Simulation summary

We ran r²SCAN on the Mn-Pt-Cu-Ga compound MnPtCuGa (F-43m) and found that its Mn 3d orbital occupancy per atom is 5.5, its barycentre of the filled part of the Mn 3d band referenced to the Fermi energy is -3.15 eV, its Pt 5d orbital occupancy per atom is 9.1, its barycentre of the filled part of the Pt 5d band referenced to the Fermi energy is -4.01 eV, its Cu 3d orbital occupancy per atom is 9.7 and its barycentre of the filled part of the Cu 3d band referenced to the Fermi energy is -3.32 eV.
We ran r²SCAN on Co8Pt3 (C2/m) and found that its Co 3d partial density of states at the Fermi level per eV per Co atom is 0.86 and its Pt 5d partial density of states at the Fermi level per eV per Pt atom is 0.30.
When YPt2Cu3 (Imm2) is calculated with r²SCAN, the elastic tensor component C44 is 50.7 GPa, the elastic tensor component C55 is 72.5 GPa and the elastic tensor component C66 is 50.6 GPa.
We ran r²SCAN on Li3Bi2ScS6 (lithium bismuth scandium sulfide) (C2/m) and found that its average Bader charge of Li is 0.91 e, its average Bader charge of Bi is 1.39 e, its average Bader charge of Sc is 1.89 e and its average Bader charge of S is -1.23 e.
We ran r²SCAN on CaAgSb (calcium silver antimonide) (P-62m) and found that its average Bader volume of Ca is 14.7 Å³, its average Bader volume of Ag is 23.6 Å³ and its average Bader volume of Sb is 36.1 Å³.
We ran r2SCAN+rVV10 on C14H8Cl2CuO4 (P21/c) and found that its volume per atom is 10.6 Å³/atom.
We ran r²SCAN on Sc6C2O (C2/m) and found that its ΔHf is -1.12 eV atom⁻¹.
When the Ca-Pu-Ir compound Ca2PuIr2 (Immm) is calculated with r²SCAN, the electronic DOS at the Fermi energy is 0.49 per eV per atom.